- TiSiGe [Fdd2]: vdW-DF2 (remark: doubtful: it includes the strain energy of another functional's geometry) mixing enthalpy with respect to Fddd TiSi2 and Fddd TiGe2 35.34 meV atom⁻¹